{"compound": "gaseous AlCpMe2", "method": "PBE0-D3(BJ)", "smallest Al-C interatomic distance, central atom to ligand [Å]": 1.966, "maximum centre–ligand Al–C bond distance [Å]": 2.357, "IAO net atomic charge on the central aluminum atom [e]": 1.17, "Bader charge of the central Al atom [e]": 2.33}